Within hybrid DFT (HSE06), Cu3Sn2Pb (No. 155) is found to have a DOS within ~0.4 eV of EF of 0.307 states/eV per atom.